DFT results

Formula; Space group; Case; Functional; Remark; Result
Ag2Pd3Zn; P4/mmm; -; GGA-PBEsol; -; "mean density of states in a window of roughly ±0.2 eV centred on E_F 0.315 states/eV per atom; Hill shear modulus 47.49 GPa; Hill-averaged Young's modulus 129.5 GPa; elastic stiffness constant C11 209.5 GPa; elastic stiffness constant C12 111.7 GPa; elastic stiffness constant C13 150.4 GPa"
BeAg2PbTe4; I-42m, #121; -; r²SCAN; without LO-TO splitting; highest optical phonon frequency at Γ 458 cm⁻¹
YPd6Ga; P4/mmm; -; r2SCAN+rVV10; doubtful: it includes the strain energy of another functional's geometry; E_f -0.68 eV per atom
TiWPtAl5; Pmm2, #25; -; r²SCAN; -; mean density of states in a window of roughly ±0.2 eV centred on E_F 0.504 states/eV per atom
CsRbSrSe2O8; R3m; -; r²SCAN; doubtful; harmonic mean of the directional hole effective masses 8.248 m_0
ZrAs2O6F2; P-3m1, #164; at a pressure of 4 GPa; HSE06+D3; -; min. optical phonon freq. at Γ (imag. as negative) 38.58 cm⁻¹
LaNi2Ga; P63/mmc, #194; -; r²SCAN; -; E_f -0.51 eV per atom
LiRuF6; P312, #149; (0001) in-plane biaxial strain of -1.2%; SevenNet-l3i5+D3(BJ) (machine-learned potential); -; min. optical phonon freq. at Γ (imag. as negative) 113.7 cm⁻¹